DFT results

Task: estimate the r²SCAN on HSE06 geometries result for Os on Ti's site in rutile TiO2 [P42/mnm] (charge 0, spin 1, about D2h symmetry, nucleus: Ti with 6 O at 1.92 to 1.97 Å, 3.59 Å from the atom with the most spin, mean of 4 alike) (remark: hardly checked against measurements for such a metal; in a test radical the isotropic part was over 25% off the all-electron value).
Answer: isotropic ⁴⁷Ti hyperfine coupling a 0.36 MHz and axial ⁴⁷Ti hyperfine coupling b (A∥ = a + 2b) 0.08 MHz